crystal, symmetry, functional, remark, magnetic moment [μB/atom]
SrCaY2Co2Ru2Si4, P4mm, DFT (r2SCAN), the magnetic order is undecided, 0.0
V17S32, P1, DFT (r2SCAN), -, 0.4
Ti2Ni-type Hf2Co, -, DFT (r2SCAN), -, 0.0
BaMg4Ga, No. 51, DFT (r2SCAN), -, 0.0